- β-Ga2O3 (C2/m, #12), substitutional Ni on the Ga site (Ni(Ga)), charge 0, spin 1/2, on the Ga site with 6 O at a mean 2.00 Å, about C1 symmetry, nucleus: O with 2 Ga at 1.81 to 1.90 Å and 1 Ni at 2.03 Å, 2.03 Å from the atom with the most spin: hybrid DFT (HSE06) integrated p spin density inside the atomic PAW sphere 0.076 electrons
- O interstitial in amorphous In-Ga-O (In:Ga = 1:5), charge 0, as a peroxide ion, with O bonded to Ga at 2.00 Å, Ga at 2.02 Å, and O bonded to Ga at 1.86 Å, In at 2.52 Å: DFT (r2SCAN) (remark: a learned potential made the glass) internuclear separation of the bonded O–O pair 1.457 angstrom, highest harmonic frequency from a partial Hessian of the defect atoms only 945 cm-1, average partial charge of that oxygen from Bader analysis -0.72 e
- amorphous In-Ga-Zn oxide (In:Ga:Zn = 3:1:1), O atom (bonded to 4 In at 2.09 to 2.33 Å), defect-free, quenched sample 3: LAK on r²SCAN geometries (remark: such values missed their lab check; a learned potential made the glass) ¹⁷O quadrupole coupling constant (C_Q) -1.72 MHz
- a-InZnO (In:Zn = 1:2), O atom (neighbours Zn at 2.07 Å (which has 4 O), In at 2.08 Å (5 O), In at 2.11 Å (6 O), Zn at 2.21 Å (5 O); 2.52 Å from the defect) at interstitial H (charge 0; as H on metal; nearest metals Zn at 1.7 Å, Zn at 1.8 Å, Zn at 2.9 Å, In at 3.1 Å and Zn at 3.2 Å): HSE06 on r²SCAN geometries (remark: a learned potential made the glass; this form is never the stable one in HSE06) ¹⁷O isotropic hfcc -35.3 MHz, ¹⁷O hyperfine tensor eigenvalue closest to zero -18.0 MHz, intermediate-magnitude principal value of the ¹⁷O hyperfine tensor -18.2 MHz, ¹⁷O hyperfine tensor eigenvalue of greatest magnitude -69.7 MHz
- gaseous Ge(OH)(dmap), name: (1-dimethylamino-2-propoxo)(hydroxo)germanium: PBE0-D3(BJ)//ωB97X-D3(BJ) (remark: not checked against measurements; the ion is at best metastable; a dipole-bound anion wouldn't show in this basis) electron affinity (adiabatic, anion rearranged) -0.24 eV
- InP (F-43m, #216), substitutional Si solute on the P site at a coherent (111) twin boundary, rotation twin, q = -1: r²SCAN (VASP) (remark: not checked against measurements; uncertain by about 0.005 eV from the potential step across the fault) dopant segregation energy at the site closest to the fault plane, taken from the side of the polar fault with the lower dopant energy, negative values meaning segregation is favored 0.022 eV, minimum segregation energy over sites near the planar fault, for the side of the polar fault on which the defect has the lower energy, negative if bound to the fault 0.007 eV
- freestanding HfO2 membrane with (101) faces and 8 cation layers, derived from the polar oIII polymorph (Pca2_1), polar axis [001], adsorbed species: NH2⁻ (positive face) and H⁺ (negative face), 1 each per 36 Å²: r²SCAN+rVV10 (remark: not checked against measurements) relaxation of the metal-layer spacing d_7,8 compared with the bulk crystal (first layer on the positive side of the polarization) -11.0 %
- bare Ru(0001), tricarbonyl(trimethylenemethane)ruthenium adsorbed on a full inhibitor layer of trichloro(propyl)silane (bound by Si(nPr)Cl3 → SiC3H7Cl* + 2 Cl*; 1.3 per nm²), 1.57 nm² cell: transition-state theory on r²SCAN+rVV10 (remark: not checked against measurements; the inhibitors move aside, over an unknown barrier; with estimated vibrations) Arrhenius parameter Ea of molecular desorption at 250 °C 1.43 eV, lg(A/s⁻¹) for desorption of the undissociated molecule, T = 250 °C 18.2, lg(k_des/s⁻¹), molecular desorption, T = 150 °C 1.2, lg(k_des/s⁻¹), molecular desorption, T = 250 °C 4.4, lg(k_des/s⁻¹), molecular desorption, T = 350 °C 6.6
- dissociation of an isolated WCl5(AsH3) molecule into WCl4(AsH3) and Cl⁻ upon capture of a free electron: B2GP-PLYP-D3(BJ)//ωB97X-D3(BJ) (remark: not checked against measurements) reaction threshold energy from thermochemistry at 0 K -0.74 eV
- the aqueous cleavage of the Si-O bond of SiF3-OSi(CH3)3 (a cluster model of a silylated oxide or low-k film) by OH⁻, 3 further explicit waters, etchant at 1 mol/L, associative path: ωB97M-V/SMD//B3LYP-D4 (remark: this method missed its lab check) electronic energy of the pre-reaction complex with respect to the separated reactants -24.4 kJ mol⁻¹, electronic energy of intermediate 1 (adduct) referenced to the infinitely separated reactants -145.8 kJ mol⁻¹, TS2 electronic energy referenced to the free reactants (Si-O bond-forming step) -111.8 kJ mol⁻¹, INT2 (adduct) electronic energy relative to infinitely separated reactants -118.9 kJ mol⁻¹, electronic energy change from the separate reactants to transition state 3 (2 hydrogen transfers) -75.9 kJ mol⁻¹, relative electronic energy of intermediate 3 (adduct, separated reactants as zero) -105.9 kJ mol⁻¹
- gaseous AuMe, name: methylgold: r²SCAN-D4//ωB97X-D3(BJ) (remark: not checked against measurements) vertical ionization potential 9.54 eV, adiabatic IE 9.47 eV, VEA 0.59 eV, adiabatic electron affinity EA_ad 0.67 eV, anion vertical electron detachment energy (VEDE) 0.77 eV
- epitaxial Co strained to the in-plane lattice of Ni(111): r²SCAN+rVV10 equibiaxial mismatch strain εxx = εyy relative to the film's own hcp (0001) (tensile > 0) -0.5 %
- Ge + Sb system (two neutral atoms in free space), lowest-lying state found, measured from the free-atom dissociation limit: scalar-relativistic CCSD(T) (remark: not checked against measurements) interaction energy ΔE_int at 0.8 Å 482.4 eV, interaction energy ΔE_int at 0.9 Å 293.5 eV, interaction energy ΔE_int at 1 Å 180.0 eV, interaction energy ΔE_int at 1.1 Å 112.7 eV, interaction energy ΔE_int at 1.2 Å 71.88 eV, interaction energy ΔE_int at 1.3 Å 46.33 eV
- an interstitial O2 molecule in amorphous In-Ga-Zn oxide (In:Ga:Zn = 10:1:1), at a site beside a void where it rests at charge 0 as a triplet O2 molecule, with O bonded to no metal, and O bonded to no metal: hybrid DFT (HSE06) (remark: a learned potential made the glass; not checked against measurements, and a related check on crystals missed; one site in one model) trap depth Ec − Et (0/−) 0.32 eV
- gas-phase ion-pair formation e⁻ + AlMeBr → AlBr⁺ + CH3⁻ + e⁻: r²SCAN-D4//ωB97X-D3(BJ) (remark: not checked against measurements) reaction threshold energy from thermochemistry at 0 K 10.54 eV
- zincblende Si0.5Ge0.5, interstitial Ge (Ge(i)), chemically ordered alloy, defect charge 0: DFT (r2SCAN) (remark: such values missed their lab check; metastable, as the same atoms form a lower defect; one k-point can split like atoms by about 0.3 eV) ΔEB(Ge 2p) w.r.t. perfect bulk (initial-state approx., 1 atom, 1.3 Å from defect center) 0.11 eV, initial-state chemical shift of the Ge 2p binding energy with respect to the defect-free host, averaged over 2 atoms located 2.4 Å from the center of the defect 0.34 eV, initial-state chemical shift of the Ge 2p binding energy with respect to the defect-free host, averaged over 2 atoms located 2.9 Å from the center of the defect -0.15 eV, initial-state chemical shift of the Ge 2p binding energy with respect to the defect-free host, averaged over 4 atoms located 4.5 Å from the center of the defect 0.03 eV, initial-state chemical shift of the Ge 2p binding energy with respect to the defect-free host, averaged over 2 atoms located 6.3 Å from the center of the defect -0.17 eV
- nitrogen substituting for oxygen in amorphous indium zinc oxide with In:Zn = 1:5, on a fourfold-coordinated O site with Zn neighbors at 1.96, 1.99, 2.01 and 2.09 Å in the defect-free host: DFT (r2SCAN) (remark: a learned potential made the glass; not checked against measurements, and a related check on crystals missed; a single hole may be bound too weakly; one site in one model) effective electron correlation energy (U) 0.14 eV
- diamond cubic Si (Fd-3m), Pt on Si's site next to interstitial H, charge 0, spin 1/2, about Cs symmetry, nucleus: Si with 4 Si at 2.35 to 2.36 Å, 5.94 Å from the atom with the most spin, mean of 2 alike: r²SCAN on HSE06 geometries (remark: the isotropic part lacks core polarization) Si-29 contact hyperfine constant -24.6 MHz, axial spin-dipolar term b of the ²⁹Si A-tensor (A∥ = a_iso + 2b) -4.44 MHz
- single Re atom on free-standing monolayer 1H-MoS2 with a V_MoS6 vacancy complex (one Mo and its six S neighbours missing): r²SCAN+rVV10 (remark: this method missed its lab check; includes a lasting relaxation of the sheet; the empty opening is metastable; a second code binds it more weakly; a lower state that displaces an atom of the sheet isn't counted) binding energy at the most stable site, relative to the free atom (positive = bound) 7.82 eV
- rutile TiO2 with 1 Sn for Ti in 8 formula units, stress-free, space group C2/m: r²SCAN+rVV10 (remark: not checked against measurements) mean bond distance around Ti 1.955 angstrom, d_min of Ti bonds 1.901 angstrom, Ti effective coordination number 5.9, maximum displacement d_max of Ti from its ideal site 0.10 angstrom, mean bond distance around Sn 2.042 angstrom, d_min of Sn bonds 2.031 angstrom
- adsorbed BHN(C(CH3)(NCH3))(CH3) on the (111) surface of rhodium: rev-vdW-DF2 (remark: this method missed its lab check; some starts fell apart, so it may be short-lived) formation energy referenced to gas-phase BH3, NH3, CH4 and H2 0.58 eV
- reaction of F⁻(aq) with the low-k SiOCH model cluster Si(CH3)2(OH)-CH3 that breaks the Si–C bond, microsolvated by 3 additional H2O, c(etchant) = 1 mol/L, direct path without an adduct: LC-ωPBE-D3(BJ)/SMD//B3LYP-D4 (remark: this method missed its lab check) maximum Gibbs energy rise from the reactants or any minimum to a later transition state at 25 °C 186.8 kJ mol⁻¹, common logarithm of the transition-state theory (TST) rate per bond per second in 1 molar etchant at 25 °C -19.9
- aqueous cleavage of the Si-O bond of Si(CH3)2(CH2OC(O)(C(CH3)(=CH2)))-OCH3 by acid hydrolysis with H3O⁺, associative attack at 1 molar etchant, with 3 more water molecules included explicitly: ωB97M-V/SMD//B3LYP-D4 (remark: this method missed its lab check) relative Gibbs energy of the pre-reactive complex (25 °C, separated reactants as zero) 21.1 kJ mol⁻¹, activation free energy ΔG‡ from the isolated reactants to TS1 at 25 °C (H transfer with formation of the Si-O bond) 52.6 kJ mol⁻¹, ΔG(separated reactants → intermediate adduct) at 25 °C 50.5 kJ mol⁻¹, free-energy change from the separated reactants to the second transition state (Si–O bond scission accompanied by hydrogen transfer) at 25 °C 55.6 kJ mol⁻¹, ΔGPC relative to isolated reactants (T = 25 °C) 19.6 kJ mol⁻¹
- β-Si3N4 (P63/m), Y on Si's site, charge -2, spin 1/2, about Cs symmetry, nucleus: N with 2 Si at 1.62 to 1.65 Å and 1 Y at 2.11 Å, 2.11 Å from the atom with the most spin, mean of 2 alike: hybrid DFT (HSE06) (remark: this charge is never the stable one) ¹⁴N Fermi contact hyperfine constant 9.99 MHz, dipolar hyperfine coupling T of ¹⁴N (A∥ = A_iso + 2T) 1.09 MHz, spin density integrated over the atom's Voronoi cell 0.038 electrons, site-projected net spin of s character (PAW sphere) 0.003 electrons, integrated p spin density inside the atomic PAW sphere 0.006 electrons
- non-crystalline InGaZnO4, O atom (bonded to 3 In and 1 Zn at 2.07 to 2.27 Å), defect-free, melt-quenched sample 8: HSE06 on r²SCAN geometries (remark: such values missed their lab check; a learned potential made the glass) ¹⁷O quadrupole coupling constant (C_Q) 4.46 MHz
- a-InZnO (In:Zn = 1:3), In atom (with a share of the trapped electrons; neighbours O at 2.17, 2.18, 2.18 and 2.28 Å; nearest metal Zn at 2.86 Å; 1.93 Å from the defect) at an O vacancy (charge 0; the missing O was bonded to 2 In and 2 Zn; nearest metals Zn at 1.6 Å, Zn at 1.8 Å, In at 1.9 Å, In at 2.8 Å and Zn at 2.9 Å): LAK on r²SCAN geometries (remark: such values missed their lab check, which had only other elements; a learned potential made the glass) ¹¹⁵In quadrupolar coupling constant C_Q -117 MHz, η (EFG) 0.78
- AgMo6Te6 (C2/m, #12), r2SCAN-optimized geometry with lattice parameters b < c < a: LAK + Boltzmann transport with a constant mean free path (remark: the same calculation in r2SCAN missed its lab check; without dispersion, so weakly bound layers or chains may lie too far apart; the mean Hall coefficient's sign depends on the scattering that is assumed; so anisotropic that a polycrystal's value can lie far from the mean) ordinary Hall effect (OHE) coefficient averaged over orientations at 295 K (weak field, negative for electrons) 6.02 ×10⁻¹⁰ m³/C
- the gas-phase reaction TaF4(OtBu) → TaF4(OH) + Me2C=CH2: transition-state theory on CCSD(T)//PBE0-D3(BJ) (remark: not checked against measurements) lg(k∞/s⁻¹) at T = 200 °C -3.3, lg(k∞/s⁻¹) at T = 300 °C -0.2, lg(k∞/s⁻¹) at T = 400 °C 2.0
- CH2-bridged OSG (SiCOH) with CH2 at 25% of the bridging sites (modeled as Si32C16O48H32), reaction Si-C + HF → Si-F + H-C of one molecule with one Si-C bond, a single typical 1.85 Å bond between the attacked Si (bound to 2 O, 2 C) and the leaving C (bound to 2 H, 2 Si, angles to the bond 105°, 109°, 118°): PBE0-D3(BJ) on r²SCAN+rVV10 geometries (remark: the same calculation in r2SCAN+rVV10 missed its lab check on reaction energies; the glass is a bond-switching model) E(product) − E(empty glass) − E(free molecule) -0.58 eV
- acetic acid adsorbed on fluorinated monoclinic ZrO2(-111), with 18.0 F per nm², molecularly adsorbed at 0.75 per nm²: HSE06-D3//r²SCAN+rVV10 (remark: not checked against measurements; the surface is metastable, as it has a lower form; a bond of the surface opens) adsorption energy (negative if bound) -1.46 eV
- a free-standing (11-20) film of 10 cation layers cut from wurtzite (P63mc) ZnO, with 1 HCl taken up on each face per 29 Å² cell: one-shot HSE06 on r²SCAN+rVV10 orbitals and geometries (remark: not checked against measurements; sensitive to the arrangement of H) ΔIP vs. bare film (bulk VBM reference, mean of both surfaces) 0.91 eV
- elementary step CH3CO* + * → CH3C* + O* on Ni(111): r²SCAN+rVV10//rev-vdW-DF2 (remark: not checked against measurements) surface reaction energy ΔE, each adsorbate in its own cell -0.54 eV